crystal; space group; method; result
orthorhombic SrCaAu₂In₄; Amm2, No. 38; r2SCAN meta-GGA; "closest Au–In contact distance 2.85 angstrom; closest Ca–Au contact distance 3.15 angstrom; closest Sr–Au contact distance 3.16 angstrom"
monoclinic Ba₂Co(PO₄)₂; P2₁/c, No. 14; r2SCAN+U; "closest P–O contact distance 1.52 angstrom; closest Co–O contact distance 2.06 angstrom; closest Ba–O contact distance 2.64 angstrom"
La4C7; P21/c; r2SCAN meta-GGA; "NN C–C separation 1.32 angstrom; closest La–C contact distance 2.60 angstrom"
SrPdGa; Pbcm; r2SCAN meta-GGA; "closest Pd–Ga contact distance 2.62 angstrom; closest Sr–Pd contact distance 3.01 angstrom"
Gd2WO6; C2/c; r2SCAN meta-GGA; "closest W–O contact distance 1.80 angstrom; closest Gd–O contact distance 2.21 angstrom"
trigonal AgIrVO₆; P3̄1c, No. 163; r2SCAN meta-GGA; "closest V–O contact distance 1.88 angstrom; closest Ir–O contact distance 1.93 angstrom; closest Ag–O contact distance 2.31 angstrom"
DyPdAl; Pnma; r2SCAN meta-GGA; "closest Pd–Al contact distance 2.58 angstrom; closest Dy–Pd contact distance 2.82 angstrom"
rhombohedral AgAu₃Sn₃; R3̄, No. 148; r2SCAN meta-GGA; "closest Au–Sn contact distance 2.74 angstrom; closest Ag–Au contact distance 2.90 angstrom"
trigonal EuSiTeO₆; P312, No. 149; r2SCAN meta-GGA; "closest Si–O contact distance 1.80 angstrom; closest Te–O contact distance 1.95 angstrom; closest Eu–O contact distance 2.50 angstrom"
monoclinic Ag₂HfF₆; C2/c, No. 15; r2SCAN meta-GGA; "closest Hf–F contact distance 2.05 angstrom; closest Ag–F contact distance 2.42 angstrom"
KZrCl14; P1; r2SCAN+rVV10; "NN Cl–Cl separation 2.02 angstrom; closest Zr–Cl contact distance 2.34 angstrom; closest K–Cl contact distance 3.11 angstrom"
tetragonal SrYMg₂; P4/mmm, No. 123; r2SCAN meta-GGA; "closest Y–Mg contact distance 3.31 angstrom; closest Sr–Mg contact distance 3.63 angstrom"
monoclinic In₄SnSe₇; Pc, No. 7; r2SCAN+rVV10; "closest In–Se contact distance 2.53 angstrom; closest Sn–Se contact distance 2.77 angstrom"
tetragonal Cs₂FeCl₄; I4/mmm, No. 139; r2SCAN+U+rVV10; "closest Fe–Cl contact distance 2.45 angstrom; closest Cs–Cl contact distance 3.47 angstrom"
tetragonal Y₂TiMnSi₂; P4̄m2, No. 115; r2SCAN meta-GGA; "closest Mn–Si contact distance 2.63 angstrom; closest Ti–Si contact distance 2.63 angstrom; closest Y–Si contact distance 2.97 angstrom"
MgZr3PdPt2In2; Amm2; r2SCAN meta-GGA; "closest Mg–Pd contact distance 2.59 angstrom; closest Pd–In contact distance 2.68 angstrom; closest Mg–Pt contact distance 2.77 angstrom; closest Zr–Pt contact distance 2.79 angstrom"
BiInSnO6; P42nm; r2SCAN meta-GGA; "closest Sn–O contact distance 2.07 angstrom; closest Bi–O contact distance 2.10 angstrom; closest In–O contact distance 2.14 angstrom"
monoclinic Li₃Ca₂NpS₆; C2/m, No. 12; r2SCAN meta-GGA; "closest Li–S contact distance 2.57 angstrom; closest Np–S contact distance 2.63 angstrom; closest Ca–S contact distance 2.80 angstrom"
anti-Ruddlesden-Popper Ba₄Bi₂O; -; r2SCAN+rVV10; "closest Ba–O contact distance 2.64 angstrom; closest Ba–Bi contact distance 3.55 angstrom"
orthorhombic Y₂Ni₂Ag₃; Cmmm, No. 65; r2SCAN meta-GGA; "NN Ni–Ni separation 2.35 angstrom; closest Ni–Ag contact distance 2.74 angstrom; NN Ag–Ag separation 2.76 angstrom; closest Y–Ni contact distance 2.79 angstrom"
tetragonal Zr₄RhPt; I422, No. 97; r2SCAN meta-GGA; "closest Rh–Pt contact distance 2.78 angstrom; closest Zr–Rh contact distance 2.83 angstrom"
orthorhombic BaAg₂SiO₄; I222, No. 23; r2SCAN meta-GGA; "closest Si–O contact distance 1.65 angstrom; closest Ag–O contact distance 2.26 angstrom; closest Ba–O contact distance 2.85 angstrom"
monoclinic LiTl₂SnBr₆; P2₁/c, No. 14; r2SCAN+rVV10; "closest Li–Br contact distance 2.71 angstrom; closest Sn–Br contact distance 2.77 angstrom; closest Tl–Br contact distance 3.32 angstrom"
trigonal BiAlRhO₆; P3̄1c, No. 163; r2SCAN meta-GGA; "closest Al–O contact distance 1.89 angstrom; closest Rh–O contact distance 1.96 angstrom; closest Bi–O contact distance 2.17 angstrom"
tetragonal Sr₂NiPt₄Sn₃; P4̄m2, No. 115; r2SCAN meta-GGA; "closest Ni–Pt contact distance 2.63 angstrom; closest Pt–Sn contact distance 2.63 angstrom; closest Sr–Pt contact distance 3.45 angstrom"
monoclinic CuGaMo₂O₈; C2/c, No. 15; r2SCAN meta-GGA; "closest Mo–O contact distance 1.79 angstrom; closest Ga–O contact distance 1.92 angstrom; closest Cu–O contact distance 2.05 angstrom"
triclinic LaFeO₂(O₂); P1̄, No. 2; r2SCAN+U; "NN O–O separation 1.47 angstrom; closest Fe–O contact distance 1.83 angstrom; closest La–O contact distance 2.44 angstrom"
cubic NiPdF₆; Fm3̄m, No. 225; r2SCAN+U; "closest Pd–F contact distance 1.91 angstrom; closest Ni–F contact distance 1.97 angstrom"
Er6NiI10; P-1; r2SCAN+rVV10; "closest Er–Ni contact distance 2.58 angstrom; closest Er–I contact distance 2.99 angstrom"
tetragonal ZrRh₄Zn₂Si; P4/mmm, No. 123; r2SCAN meta-GGA; "closest Rh–Si contact distance 2.55 angstrom; closest Rh–Zn contact distance 2.55 angstrom; closest Zr–Rh contact distance 2.73 angstrom"
AuCu3-type NdPt₃; -; r2SCAN meta-GGA; closest Nd–Pt contact distance 2.95 angstrom
monoclinic V₃WO₄(PO₄)₄; P2, No. 3; r2SCAN+U+rVV10; "closest P–O contact distance 1.50 angstrom; closest V–O contact distance 1.58 angstrom; closest W–O contact distance 1.72 angstrom"